{"compound": "a-InGaZnO₄ obtained at a quenching rate of 3 K ps⁻¹", "system": "O atom (bonded to 1 In and 2 Ga at 1.81 to 2.06 Å), defect-free quenched configuration #2", "method": "DFT (r2SCAN)", "remark": "such values missed their lab check; a learned potential made the glass", "¹⁷O QCC (C_Q) [MHz]": 4.84, "EFG asymmetry parameter η": 0.59}